Computed values

| Compound | Symmetry | Case | Functional | Remark | Result |
|---|---|---|---|---|---|
| YFeB | P4/nmm | - | r2SCAN+rVV10 | - | area-normalized exfoliation energy 107.8 meV/Å^2; per-atom exfoliation energy 212 meV/atom; monolayer density of states at the Fermi level 0.24 per eV per atom; single-layer band overlap 0.49 eV; monolayer WF 3.39 eV |
| GaSr$_2$GeN | P2$_1$/m, No. 11 | C$_\text{N}$ | r2SCAN with HSE06 band edges | - | (0/-) thermodynamic transition level above the valence band edge 0.15 eV; (0/-) thermodynamic transition level below the conduction band edge 0.35 eV |
| Ba3SrTa2O9 | P-3m1 | (01-12) surface, ending in half a plane of O over Ta, from the bulk band edges | r2SCAN | - | conduction band minimum below the vacuum level 1.51 eV |
| Cs$_2$Te$_2$ | Pbam, No. 55 | v$_\text{Cs}$ | r2SCAN+rVV10 with HSE06 band edges | further charges may be stable | zero-phonon line for electron capture in charge state 0 1.38 eV; structural relaxation energy after a defect of charge 0 captures an electron 0.29 eV; average phonon energy for electron capture in charge state 0 14 meV; lower bound on the Huang–Rhys factor S for electron capture in charge state 0 20.6; classical energy barrier to non-radiative electron capture by the defect in charge state 0 1.04 eV; PL peak position for radiative electron capture by the 0 charge state 1.09 eV |
| PtNa$_2$H$_6$ | Fm$\bar{3}$m, No. 225 | Mg$_\text{Na}$ | r2SCAN with HSE06 band edges | - | (+/0) thermodynamic transition level above the valence band edge 4.47 eV; (+/0) thermodynamic transition level below the conduction band edge 0.13 eV |
| YB$_3$O$_6$ | Ibam, No. 72 | O$_\text{i}$ | r2SCAN with HSE06 band edges | further charges may be stable | number of unpaired electrons (q = 0) 0.00; number of unpaired electrons (q = -1) 1; number of unpaired electrons (q = -2) 0.00 |
| AgFe2Mo3O12 | P-1 | (001) surface, ending in 2 O over O and FeO, from the bulk band edges | r2SCAN+U | - | conduction band minimum below the vacuum level 4.69 eV |
| Ga7AlAs8 | F-43m | Al on Ga's site, site 24g at 0.0 0.25 0.25, in the growth that favours it most | r2SCAN with HSE06 band edges | - | defect formation enthalpy with the Fermi energy at midgap 0.02 eV |
| Bi$_2$Ba$_2$O$_2$S$_3$(001) surface | C2/m, No. 12 | top layer half a plane of S, then Bi, from the bulk band edges | HSE06 | - | conduction band minimum below the vacuum level 3.20 eV |
| Li2CoSnS4 | Pc | (010) surface, ending in S over LiCoS | r2SCAN | - | displacement of surface sulfur atoms away from the middle of the slab 0.11 Å |
| AlTlSiO$_4$ | Pnma, No. 62 | Eu$_\text{Tl}$, Δμ at the growth limit of lowest defect ΔH$_f$ | r2SCAN with HSE06 band edges | further charges may be stable | defect formation enthalpy with the Fermi energy at midgap -0.24 eV |
| BeK$_4$P$_2$ | R$\bar{3}$m, No. 166 | Si$_\text{P}$ | r2SCAN+rVV10 with HSE06 band edges | - | number of unpaired electrons (q = +1) 2; number of unpaired electrons (q = 0) 1; number of unpaired electrons (q = -1) 0.00 |